Computed values

Ba2 In7 Pd1 (P-4m2, #115)
functional: r2SCAN
interband ε2 at 3 eV: 11
interband ε2 at 5 eV: 4.6

Y3Pt4Si4 (Immm)
functional: r2SCAN
mean Bader charge on yttrium atoms: 1.73 e
mean Bader charge on platinum atoms: -1.30 e
mean Bader charge on silicon atoms: 0.01 e